Computed values

formula & case & method & remark & estimated asymptotic outward kinetic energy of Si for an initial recoil energy of 17.93 eV [eV] & estimated asymptotic outward kinetic energy of Si for an initial recoil energy of 19.77 eV [eV] \\
\hline
Si(100)-(2×1) with Br-saturated dimers (1 Br on each dimer Si) & recoil ejection of Si from the surface, outward normal kick, Si site with 4 Si-Si bonds to the surface, 3.31 Å down from the uppermost atom, 1.18 nm² surface cell at 0 K & r2SCAN molecular dynamics & not checked against measurements & 1.45 & 3.70 \\